formula & system & functional & quadrupole coupling eQVzz/h of ⁶⁹Ga [MHz] & net spin on the atom (in its Voronoi cell) [electrons] \\
\hline
gallium mononitride & $\mathrm{Ga_{N}}$ defect, charge 0, spin 1, about C3v symmetry, nucleus: Ga with 4 N at 1.93 to 1.96 Å, 4.98 Å from the atom with the most spin, mean of 6 alike & PBEsol on HSE06 geometries & -5.60 & 0.010 \\